Within AMSET without the carriers' screening of phonons (r2SCAN's bands fitted to HSE06's, with spin-orbit coupling), Ag2Au2SiSe4 (C2) (temperature: 900, bands: hse06, carriers: holes, doping: 19) is found to have a hole mobility at 900 K (AMSET) of 15 cm²/Vs, a μh (AMSET, 900 K, second-best axis) of 14 cm²/Vs, a ratio of POP to total scattering rate for holes in the pristine crystal at T = 900 K of 92 %, a Fröhlich scattering rate for holes in the pristine material at 900 K of 209.6 per ps, a μh (p = 10¹⁹ cm⁻³, 900 K, AMSET) of 14 cm²/Vs and a p-type conductivity at p = 10¹⁹ cm⁻³ and 900 K (AMSET) of 23 S/cm.

Mg₇Si₂Bi₂ (R3̄m, rhombohedral) (temperature: 900, bands: hse06, carriers: holes, doping: 19) was studied in AMSET without the carriers' screening of phonons (r2SCAN's bands fitted to HSE06's, with spin-orbit coupling), where its hole mobility at 900 K (AMSET) equals 26 cm²/Vs, its μh (AMSET, 900 K, second-best axis) equals 35 cm²/Vs, its ratio of POP to total scattering rate for holes in the pristine crystal at T = 900 K equals 88 %, its Fröhlich scattering rate for holes in the pristine material at 900 K equals 108.3 per ps, its μh (p = 10¹⁹ cm⁻³, 900 K, AMSET) equals 25 cm²/Vs and its p-type conductivity at p = 10¹⁹ cm⁻³ and 900 K (AMSET) equals 403 S/cm.

Within AMSET without the carriers' screening of phonons (r2SCAN's bands fitted to HSE06's, with spin-orbit coupling), La₃Cu₃BiSb₃ (C2, monoclinic) is found to have a hole mobility at 900 K (AMSET) of 44 cm²/Vs, a (S²σ)_max for hole doping (AMSET, T = 900 K) of 60.4 μW/(cm K²), a Seebeck coefficient calculated with AMSET at 900 K and a hole concentration of 10¹⁹ cm⁻³ of 5 μV/K, a figure of merit zT at 900 K and optimal hole doping, using an assumed value of κl of 1.63, a μh (AMSET, 900 K, second-best axis) of 46 cm²/Vs and a Fröhlich scattering rate for holes in the pristine material at 900 K of 45.9 per ps.

Within AMSET without the carriers' screening of phonons (r2SCAN's bands fitted to HSE06's, with spin-orbit coupling), La₃Ag₃Bi₄ (I4̄3d, cubic) (temperature: 900, bands: hse06, carriers: holes, doping: 19) is found to have a hole mobility at 900 K (AMSET) of 26 cm²/Vs, a μh (AMSET, 900 K, second-best axis) of 26 cm²/Vs, a ratio of POP to total scattering rate for holes in the pristine crystal at T = 900 K of 94 %, a Fröhlich scattering rate for holes in the pristine material at 900 K of 60.2 per ps, a μh (p = 10¹⁹ cm⁻³, 900 K, AMSET) of 24 cm²/Vs and a p-type conductivity at p = 10¹⁹ cm⁻³ and 900 K (AMSET) of 89 S/cm.